formula, symmetry, case, theory, remark, result
cubic LuSmIn2, #225, -, PBE, not the ground state, DOS near EF (about ±0.2 eV) 2.405 states/eV per atom; mean Fermi velocity ⟨vF⟩ 1.321 10⁵ m/s; spin polarization near the Fermi level 75.17 %; max. atomic spin moment ms 5.700 μB
trigonal TaVCN, #156, -, PBEsol, -, DOS near EF (about ±0.2 eV) 0.657 states/eV per atom; mean Fermi velocity ⟨vF⟩ 2.898 10⁵ m/s
B2 CoAl, #221, -, RPBE, -, DOS near EF (about ±0.2 eV) 0.463 states/eV per atom; mean Fermi velocity ⟨vF⟩ 2.998 10⁵ m/s
monoclinic AuCu3Ge4, #10, -, PBE, -, DOS near EF (about ±0.2 eV) 0.347 states/eV per atom
tetragonal BaHfZn2, #123, -, PBEsol, -, DOS near EF (about ±0.2 eV) 0.636 states/eV per atom; mean Fermi velocity ⟨vF⟩ 4.080 10⁵ m/s; modulus of rigidity (Hill average) 29.71 GPa; VRH-averaged elastic modulus E 75.99 GPa; elastic constant C11 74.16 GPa; elastic constant C12 42.49 GPa
W, Im-3m, +1.5% biaxial strain in the (110) plane, PW91, -, DOS near EF (about ±0.2 eV) 0.469 states/eV per atom; mean Fermi velocity ⟨vF⟩ 7.840 10⁵ m/s; energy difference ΔE with respect to the unstrained lattice 10.47 meV/atom; average in-plane stress (σxx + σyy)/2 (tensile > 0) 7.017 GPa
monoclinic CoNiSi2, #4, [001] axis strained uniaxially by +1%, PBE, -, DOS near EF (about ±0.2 eV) 0.415 states/eV per atom; energy difference ΔE with respect to the unstrained lattice 0.626 meV/atom; σ_uniaxial (tensile > 0) 1.957 GPa
PdNiTe4, P2/m, "+3% biaxial strain in the (001) plane, other dimensions held", vdW-DF-C09, -, DOS near EF (about ±0.2 eV) 0.511 states/eV per atom; energy difference ΔE with respect to the unstrained lattice 20.02 meV/atom; average in-plane stress (σxx + σyy)/2 (tensile > 0) 3.963 GPa
rhombohedral NiZnSe2, #166, -1.6% isotropic strain within the (0001) plane, r2SCAN, -, DOS near EF (about ±0.2 eV) 0.615 states/eV per atom; mean Fermi velocity ⟨vF⟩ 4.965 10⁵ m/s; energy difference ΔE with respect to the unstrained lattice 4.267 meV/atom; average in-plane stress (σxx + σyy)/2 (tensile > 0) -2.628 GPa
CuNi3, Pm-3m, -, LDA (VWN), doubtful, DOS near EF (about ±0.2 eV) 1.307 states/eV per atom; mean Fermi velocity ⟨vF⟩ 2.437 10⁵ m/s; spin polarization near the Fermi level -45.72 %
orthorhombic ScTaB4, #47, -1.5% isotropic strain within the (001) plane, revPBE, -, DOS near EF (about ±0.2 eV) 0.114 states/eV per atom
trigonal TiSnSe4, #164, +1.5% isotropic strain within the (0001) plane, SCAN, -, DOS near EF (about ±0.2 eV) 0.125 states/eV per atom
cubic ZnSe, #225, -, PBE, -, DOS near EF (about ±0.2 eV) 0.271 states/eV per atom; mean Fermi velocity ⟨vF⟩ 5.026 10⁵ m/s
Pd3Cu3Sn2, R-3m, at 4 GPa, revPBE, -, DOS near EF (about ±0.2 eV) 0.299 states/eV per atom
orthorhombic Fe2CoPt3Ni2, #25, +1.5% isotropic strain within the (001) plane, PBEsol, doubtful, DOS near EF (about ±0.2 eV) 0.799 states/eV per atom; spin polarization near the Fermi level -52.82 %; energy difference ΔE with respect to the unstrained lattice 5.823 meV/atom
orthorhombic AuZn2Sn2, #37, -, PBE, -, DOS near EF (about ±0.2 eV) 0.395 states/eV per atom